First-principles data

* bare TiN(100) substrate compared with an amorphous Si$_{3}$N$_{4}$ substrate exposing 4.3 NH$_{2}$ and 4.3 NH sites per nm², initial uptake of RuO4 after the inhibitor bis(dimethylamino)dimethylsilane (100 Pa; a layer with a one-molecule gap in each cell wherever it stays), gas-phase precursor at a pressure of 10 Pa: transition-state theory on optB88-vdW//r²SCAN+rVV10 (no better than guessing on published processes) (remark: r2SCAN+rVV10 missed its lab check on sticking probabilities; first steps on ideal surfaces, not a film's selectivity; one patch of a glass that a learned potential made; the limits are for a further step that takes 1 s or no time; the slab has a lower form; this approach missed its lab check on selectivity; uptake on TiN(100) is rough) lower limit of log10 of the uptake rate on TiN(100) over that on Si3N4 (350 °C) 6.7, upper limit of log10 of the uptake rate on TiN(100) over that on Si3N4 (350 °C) 8.4